Calculated properties

ordered Hf$_{0.5}$Ti$_{4.5}$Ge$_3$ (space group No. 149), aluminum atom occupying a germanium lattice site (Al$_{\mathrm{Ge}}$), 1/12 substitution by HSE06 => substitution energy 1.14 eV
Mg3Y3PtSi2 (space group P-62m), (10-10) surface, 6.2 Å film by r²SCAN+SOC => D(E) averaged from about 0.2 eV below to about 0.2 eV above E$_F$ 0.412 states/eV per atom
ordered Ta$_{0.5}$Nb$_{0.5}$N (space group No. 156) by HSE12s => D(E) averaged from about 0.4 eV below to about 0.4 eV above E$_F$ 0.145 states/eV per atom
Hf4AuGeN2 (space group P-6m2), neutral Au vacancy, 32-atom cell, from the pure elements by WC (remark: doubtful: it includes the strain energy of another functional's geometry) => E$_f$ 2.71 eV
HfPd$_2$Au (space group No. 123), neutral hafnium on the gold site (Hf$_{\mathrm{Au}}$), cell size N$_{atoms}$ = 32 by MS-B86bl => D(E) averaged from about 0.4 eV below to about 0.4 eV above E$_F$ 0.409 states/eV per atom
CaZn$_3$PS$_2$Cl (space group No. 71) by SevenNet-0 (machine-learned potential) => E$_f$ -0.77 eV/atom
PdAuAgIn (space group No. 119) by optPBE-vdW => D(E) averaged from about 0.2 eV below to about 0.2 eV above E$_F$ 0.377 states/eV per atom, average electron speed at the Fermi level 9.694 10⁵ m/s
AgAuCuSn (space group P21/m), (010) surface, 9.0 Å film by PET-OMAD-S (machine-learned potential) => surface formation energy 0.90 J/m²
RaAg$_2$SiSe$_4$ (space group No. 23), (010) surface plane, film 10.9 angstroms in thickness by r2SCAN => surface formation energy 0.28 J/m²
In$_4$Ga$_3$P$_6$As (space group No. 160), germanium atom occupying a phosphorus lattice site (Ge$_{\mathrm{P}}$) (site 1 of 6), 1/18 substitution by MS1 (remark: doubtful: the moment doesn't fit the electron count, so bands are partly filled on this k-mesh) => net magnetic moment of the simulation cell (spin only) 0.555 μ_B, maximum local spin moment 0.063 μ_B
zinc hexafluorostannate (space group No. 148), lead atom occupying a tin lattice site (Pb$_{\mathrm{Sn}}$), 1/4 substitution by HSE06 => theoretical largest gap near E$_F$ 5.168 eV, theoretical HOMO-LUMO gap 5.168 eV
Cr$_2$Rh$_5$, (001)-oriented film, ~10 Å slab cut parallel to {11-23} of the hexagonal parent structure, with Au occupying the outermost Rh sites by rev-vdW-DF2 (remark: doubtful) => net spin moment 0.15 μB per atom
Hg$_2$NbF$_6$ (space group No. 162), (10$\bar{1}$0) surface plane, film 13.0 angstroms in thickness by PBEsol => work function 6.50 eV
Mn$_2$Fe$_5$ (space group No. 2), (010) surface plane, film 10.6 angstroms in thickness by HSE06 => work function 3.64 eV
B1 chromium mononitride, hafnium atom occupying a chromium lattice site (Hf$_{\mathrm{Cr}}$), 25% Hf-doped by PBEsol (remark: not the ground state) => cell length a 4.242 Å, average distance from the dopant site to its 6 nearest neighbors 2.121 Å, volume change per atom 14.72 %
magnesium sulphide (space group No. 8) by DSH => theoretical band gap E$_g$ 5.48 eV
SrW$_2$O$_6$ (space group No. 12), (010) surface plane, film 8.8 angstroms in thickness by PBEsol => surface formation energy 0.99 J/m²
Ba$_2$Pt$_2$Ga$_3$Sn (space group No. 1) by N12 => D(E) averaged from about 0.4 eV below to about 0.4 eV above E$_F$ 0.519 states/eV per atom
ordered In$_{0.25}$Ga$_{0.75}$As (space group No. 6), germanium atom occupying an arsenic lattice site (Ge$_{\mathrm{As}}$) (site 3 of 4), 1/16 substitution by r2SCAN => cell length a 6.747 Å, unit cell dimension b 4.059 Å, lattice parameter c 7.048 Å, average distance from the dopant site to its 4 nearest neighbors 2.464 Å, volume change per atom 0.022 %
CaMg$_5$Se$_6$ (space group No. 157) by r2SCAN => directionally averaged hole effective mass (harmonic mean) 0.689 mₑ
iron digermanide, (100)-oriented film, ≈9 Å thick, Ge → Pb substitution at the outermost Ge sites by HSE06 => D(E) averaged from about 0.2 eV below to about 0.2 eV above E$_F$ 0.350 states/eV per atom, spin polarisation in the vicinity of the Fermi level -19.48 %, maximum local spin moment 2.652 μ_B
ordered Al$_3$Te$_{3.5}$Se$_{0.5}$ (space group No. 6) by SG4 (remark: doubtful: it includes the strain energy of another functional's geometry) => E$_{mix}$ (ref. Al$_3$Se$_4$ and Al$_3$Te$_4$, both R$\bar{3}$m) 19.31 meV per atom
LiFeC$_2$O$_6$ (space group No. 148) by PBEsol+DMFT (remark: not the ground state) => largest screened d-shell local moment in the paramagnetic phase 4.725 μ_B, largest instantaneous d-shell moment m$_{inst}$ 4.750 μ_B
Si$_6$C (space group No. 160), germanium atom occupying a carbon lattice site (Ge$_{\mathrm{C}}$) (site 1 of 2), 1/8 substitution by OFR2 (remark: doubtful: it includes the strain energy of another functional's geometry) => substitution energy -1.80 eV
TaNi6Zn (space group P4/mmm), neutral Ni vacancy (next to 8 Ni, 2 Ta and 2 Zn), 32-atom cell, from the pure elements by r2SCAN => E$_f$ 1.73 eV
orthorhombic magnesium silicon nitride, manganese atom occupying a magnesium lattice site (Mn$_{\mathrm{Mg}}$), 1/8 substitution by PBEsol => net magnetic moment of the simulation cell (spin only) 5 μ_B, maximum local spin moment 3.949 μ_B
Y4BiS3 (space group Cmmm) by OFR2 => D(E) averaged from about 0.4 eV below to about 0.4 eV above E$_F$ 0.388 states/eV per atom
MnCl2Br2 (space group P-1) by r²SCAN+rVV10 => cell length a 5.916 Å, unit cell dimension b 6.901 Å, lattice parameter c 6.905 Å
intermetallic LaYZn2In2 (space group P-3m1), (11-20)-oriented surface, 4.6 Å thin film by AM05 => theoretical band gap E$_g$ 0.00 eV
MgCoGe (space group No. 129), rhodium atom occupying a cobalt lattice site (Rh$_{\mathrm{Co}}$), 1/8 substitution by MS-PBEl => D(E) averaged from about 0.4 eV below to about 0.4 eV above E$_F$ 0.458 states/eV per atom
PdNi$_4$ (space group No. 139), (101) surface plane, film 10.1 angstroms in thickness by PBEsol => work function 4.74 eV
ordered GaP$_{0.2}$Sb$_{0.8}$ (space group No. 44), (100) surface plane, film 8.5 angstroms in thickness by sX-LDA => electron affinity 4.07 eV